DFT results

We ran rev-vdW-DF2 on a Ga-on-Pb substitution in PbSiSe3 in R3m (14.3% Ga) and found that its N(E) within ~0.4 eV of EF is 0.181 states/eV per atom.
We ran LAK on neutral Ti on the Zr site in zirconium titanium nitride (ZrTi3N4) in Pm-3m (32-atom cell) and found that its N(E) within ~0.4 eV of EF is 0.422 states/eV per atom.
When O substituting for N (site 3 of 4) in Ti4VCN4 in R3m (25% O) is calculated with PBEsol, the N(E) within ~0.4 eV of EF is 0.504 states/eV per atom, the spin polarisation of the electronic states near the Fermi level is 18.73 %, the total magnetization of the cell is 1.441 μ_B and the max. atomic spin moment ms is 1.324 μ_B.
We ran r2SCAN on a Hf-on-Ta substitution (site 3 of 4) in tantalum niobium phosphide (TaNbP2) in Pmm2 (25% Hf) and found that its N(E) within ~0.4 eV of EF is 0.307 states/eV per atom.